- Ag2In2SeS3 (C2), N on Se's site: r2SCAN+rVV10 with HSE06 band edges number of unpaired spins in charge state 0 1, number of unpaired spins in charge state -1 0.00
- trigonal GST124, Ge vacancy (V(Ge)) diffusion, ion charge: 2, path: the easiest: r2SCAN+rVV10 on a learned potential's paths diffusion energy barrier 1.38 eV
- SrV2O6 (strontium metavanadate) (C2/m), Sr interstitial, growth conditions giving the lowest defect formation energy: r2SCAN with HSE06 band edges (remark: further charges may be stable; The perfect crystal gains by a distortion that a defect or a carrier set off in another calculation, so it is probably unstable at 0 K, and these numbers are for the undistorted form) energy of formation for net charge +2 with the electron chemical potential at the VBM -1.91 eV, energy of formation for net charge +1 with the electron chemical potential at the VBM 1.15 eV
- Cu2MgSiSe2S2 (C2): r2SCAN meta-GGA E_f -0.7 eV/atom
- IrSbS (Pca21), (001) surface, ending in Sb over Ir, from the bulk band edges: r2SCAN meta-GGA CBM depth below vacuum 4.4 eV
- GeSb4Se7 (P-3m1), Sb vacancy, Wyckoff position 2d (1/3, 2/3, 0.15): HSE06 hybrid DFT acceptor level (-/0) above E_v 0.00 eV, acceptor level (-/0) below E_c 0.39 eV, double acceptor level (2-/-) above E_v 0.00 eV, double acceptor level (2-/-) below E_c 0.39 eV, triple acceptor level (3-/2-) above E_v 0.00 eV, triple acceptor level (3-/2-) below E_c 0.39 eV
- Mg3ZnSe4 (P-43m), Li substituting for Zn: r2SCAN+rVV10 with HSE06 band edges (remark: further charges may be stable) number of unpaired spins in charge state 0 1, number of unpaired spins in charge state -1 0.00
- CaZnO2 (Pna2_1), Ca vacancy: HSE06 hybrid DFT double acceptor level (2-/-) above E_v 1.38 eV, double acceptor level (2-/-) below E_c 2.46 eV